Simulation summary

Formula  Space group  System  Theory  Remark  Result  expt.
rhombohedral Ga2S3 (gallium sesquisulfide)  #148  -  DFT (PBEsol)  -  theoretical band-gap energy 0.43 eV  Ga2S3 (Cc): band gap 3.4 eV
rhombohedral Ge3La2S6  #160  -  DFT-LDA  -  N(E) within ~0.4 eV of EF 0.285 states/eV per atom  -
hexagonal VIrGa  #189  -  LAK  doubtful: it includes the strain energy of another functional's geometry  formation energy per atom -0.57 eV atom⁻¹  -
rhombohedral Ta2NbMo3  #166  lattice parameters set to Hf2NbMo3 values  HSE06 hybrid DFT  -  theoretical band-gap energy 0.00 eV  -
monoclinic Ba2SrB2O6  #12  -  DFT (PBEsol)  doubtful  hole conductivity effective mass (directional harmonic mean) 1.771 m_0  -
orthorhombic TaNbAsP  #25  -  HSE12s  -  N(E) within ~0.2 eV of EF 0.086 states/eV per atom  -
SrGa2Bi  P4/mmm  -  r2SCAN meta-GGA  without LO-TO splitting  maximum zone-center phonon frequency (no LO-TO splitting) 149 cm-1  -
tetragonal Na2BaSiSe4  #121  -  r2SCAN meta-GGA  -  unit-cell parameter a 7.427 Å; length of lattice vector c 8.161 Å; crystallographic density Dx 3.890 g/cm³; ⟨dNN⟩ 2.558 Å  -
Na2InAlSeS3  P1  -  PET-OMat-S (machine-learned potential)  -  bulk modulus 32 GPa  -
rhombohedral LiInS2 (lithium indium sulfide)  #166  -  v2-sregTM  -  me* 0.48 m_0  -
monoclinic SnSiS2Se2  #5  -  DFT-LDA  without LO-TO splitting  maximum zone-center phonon frequency (no LO-TO splitting) 524 cm-1  -
B2 AuMg  #221  under biaxial strain of +2.25% in the (001) plane  HSE12+SOC  doubtful: the k-mesh, or the interpolation on it, may be too coarse; without LO-TO splitting  maximum zone-center phonon frequency (no LO-TO splitting) 192 cm-1  -